Calculated properties

At the r2SCAN+U level, NaSr3FeO6 (space group R-3c) shows a shortest Fe–O bond length of 1.90 angstrom, a shortest Na–O bond length of 2.34 angstrom and a shortest Sr–O bond length of 2.54 angstrom. According to DFT-r2SCAN, HfZr2Rh3 (space group Immm) has a shortest Hf–Rh bond length of 2.71 angstrom and a shortest Zr–Rh bond length of 2.74 angstrom. At the DFT-r2SCAN level, orthorhombic Al₄Sc₃Y (space group Pmma, No. 51) shows a shortest Sc–Al bond length of 2.94 angstrom and a shortest Y–Al bond length of 3.08 angstrom. At the r2SCAN+U level, Na4ZnMnO6 (space group C2) shows a shortest Mn–O bond length of 1.92 angstrom, a shortest Zn–O bond length of 2.05 angstrom and a shortest Na–O bond length of 2.22 angstrom. According to DFT-r2SCAN, orthorhombic Cl₂K₅O₄Ta (space group Amm2, No. 38) has a shortest Ta–O bond length of 1.86 angstrom, a shortest K–O bond length of 2.67 angstrom and a shortest K–Cl bond length of 3.00 angstrom. According to DFT-r2SCAN, cubic Co₄HfV (space group F-43m, No. 216) has a Co–Co nearest-neighbor distance of 2.38 angstrom, a shortest Hf–Co bond length of 2.80 angstrom and a shortest V–Co bond length of 2.80 angstrom. According to DFT-r2SCAN, rhombohedral Al₃GeSr₂ (space group R-3m, No. 166) has an Al–Al nearest-neighbor distance of 2.84 angstrom, a shortest Al–Ge bond length of 2.96 angstrom and a shortest Sr–Ge bond length of 3.33 angstrom. At the DFT-r2SCAN level, monoclinic Cu₂NiS₄Sn (space group C2, No. 5) shows a shortest Ni–S bond length of 2.26 angstrom, a shortest Cu–S bond length of 2.28 angstrom and a shortest Sn–S bond length of 2.45 angstrom. At the DFT-r2SCAN level, Sr2Pt4GaSb3 (space group P-4m2) shows a shortest Pt–Ga bond length of 2.62 angstrom, a shortest Pt–Sb bond length of 2.62 angstrom and a shortest Sr–Sb bond length of 3.49 angstrom. According to DFT-r2SCAN, orthorhombic LaPPd₃ (space group Aea2, No. 41) has a shortest Pd–P bond length of 2.36 angstrom, a shortest La–Pd bond length of 3.03 angstrom and a shortest La–P bond length of 3.07 angstrom. According to DFT-r2SCAN, monoclinic Cu₂Pt₂Zr (space group C2/m, No. 12) has a Cu–Cu nearest-neighbor distance of 2.55 angstrom, a shortest Pt–Cu bond length of 2.66 angstrom and a shortest Zr–Pt bond length of 2.75 angstrom. At the DFT-r2SCAN level, tetragonal AgCuPd₄ (space group P4/mmm, No. 123) shows a shortest Pd–Cu bond length of 2.61 angstrom, an Ag–Ag nearest-neighbor distance of 2.77 angstrom and a Pd–Pd nearest-neighbor distance of 2.77 angstrom. According to r2SCAN+U, cubic AmBaFeNaO₆ (space group F-43m, No. 216) has a shortest Fe–O bond length of 2.00 angstrom, a shortest Am–O bond length of 2.08 angstrom, a shortest Ba–O bond length of 2.88 angstrom and a shortest Na–O bond length of 2.88 angstrom. According to DFT-r2SCAN, tetragonal InLiS₄Zn₂ (space group I-42m, No. 121) has a shortest Zn–S bond length of 2.35 angstrom, a shortest Li–S bond length of 2.39 angstrom and a shortest In–S bond length of 2.47 angstrom. At the DFT-r2SCAN level, TiP (space group P63/mmc) shows a shortest Ti–P bond length of 2.51 angstrom. At the DFT-r2SCAN level, orthorhombic NiPd₆Zn₅ (space group Cmmm, No. 65) shows a shortest Pd–Zn bond length of 2.58 angstrom and a shortest Ni–Pd bond length of 2.62 angstrom.